| formula | symmetry | system | method | remark | surface energy [J/m²] |
|---|---|---|---|---|---|
| Sc4Ni3Ir | Im-3m, no. 229 | (321) slab, non-spin-polarized | r2SCAN | - | 1.66 |
| double perovskite Sr2LaBiO6 | - | (11-3) slab | r2SCAN+rVV10 | - | 1.07 |
| BaAuSn3 | I4mm, no. 107 | (103) slab | r2SCAN | - | 0.57 |
| ThCr2Si2C | P4/mmm | (101) surface | r2SCAN+rVV10 | - | 2.12 |
| Nb3Mo3AlSn | R3 | (10-10) surface | r2SCAN | - | 2.47 |
| ZnAlBiTe | R3m, no. 160 | (01-15) slab | r2SCAN+rVV10 | may be polar | 0.63 |
| Zr5Pb3 | P6_3/mcm, no. 193 | (0001) slab | r2SCAN | - | 1.36 |
| BiCuTe2 | P3m1, no. 156 | (01-13) slab | r2SCAN+rVV10 | - | 0.36 |
| TaW2 | Fmmm, no. 69 | (111) slab | r2SCAN | - | 3.57 |
| K(HF)(H2PO4) | P2_1/c, no. 14 | (010) slab | r2SCAN | - | 0.21 |
| NbGaGe | Fdd2, no. 43 | (101) slab | r2SCAN | - | 1.71 |
| La2Zn2O5 | Pnma | (001) surface | r2SCAN | - | 0.97 |
| ThWGe2 | Pnma, no. 62 | (103) slab | r2SCAN+rVV10 | - | 1.44 |
| FeVSbO6 | P4_2nm, no. 102 | (100) slab | r2SCAN+U+rVV10 | - | 1.50 |
| Ga27As26N | P1, no. 1 | (101) slab | r2SCAN | - | 0.86 |
| Sc3Al5O12 | Ia-3d, no. 230 | (100) slab | r2SCAN | may be polar | 2.57 |